{"formula": "P63mc CuI(10-10) with a Pm-3m RuAl(110) overlayer", "xc": "r2SCAN+rVV10", "remark": "this method failed a lab check: work of separation", "interfacial work of separation [J/m²]": 1.58}
{"formula": "I4/mmm Bi2O2Se(101) with a P63/mmc MnAs(10-11) overlayer", "xc": "r2SCAN+rVV10", "remark": "this method failed a lab check: work of separation", "interfacial work of separation [J/m²]": 1.31}
{"formula": "bilayer InBr3", "xc": "r2SCAN+rVV10", "work of adhesion [J/m²]": 0.177, "interlayer shear force constant per unit area [GPa/nm]": 8.9, "z_min(upper-layer nuclei) − z_max(lower-layer nuclei) [Å]": 3.206}
{"formula": "NiAl(110) on Ta2Si(101) (CuAl2 structure)", "xc": "r2SCAN+rVV10", "interfacial work of separation [J/m²]": 3.74, "min(W_sep, 2γ_metal) [J/m²]": 3.74, "interlayer distance at the interface [Å]": 1.76}
{"formula": "I-42d CuInS2(110) with an I-42d CuGaSe2(110) overlayer", "xc": "r2SCAN+rVV10", "interfacial work of separation [J/m²]": 1.24, "shortest cross-interface distance d_min [Å]": 2.25, "dipole-induced energy shift at the interface [eV]": 0.00}
{"formula": "I4/mcm Co2B(110) with a Fm-3m TiN(100) overlayer", "xc": "r2SCAN+rVV10", "interfacial work of separation [J/m²]": 2.96, "shortest film–substrate distance [Å]": 1.95, "Φ(TiN) − Φ(Co2B) [eV]": -2.01}
{"formula": "P-3m1 AgScSe2(10-12) with a P-31m Ta2N(11-2-1) overlayer", "xc": "r2SCAN+rVV10", "remark": "this method failed a lab check: work of separation", "interfacial work of separation [J/m²]": 1.90}
{"formula": "Fm-3m Co2FeAl(100) on Pnma SrSnO3(010)", "xc": "r2SCAN+rVV10", "remark": "this method failed a lab check: work of separation", "interfacial work of separation [J/m²]": 2.66}